Formula; Space group; Theory; Result
LiMoCl6; R-3; PET-OMat-S (machine-learned potential); "isotropic shear modulus μ (Hill approximation) 7.41 GPa; Young's modulus E in the Hill approximation 18.43 GPa; elastic stiffness coefficient c11 19.82 GPa; elastic stiffness coefficient c12 5.39 GPa; elastic stiffness coefficient c13 7.50 GPa; elastic stiffness coefficient c33 30.36 GPa"
monoclinic AlGaTe3; Cc, No. 9; r2SCAN; effective mass of electrons 0.29 m₀
tetragonal Pd2MgCu3; P4/mmm, No. 123; HSE06; cell volume per atom 14.1 Å³/atom
CaZnAg4; F-43m; PBEsol; cell volume per atom 19.2 Å³/atom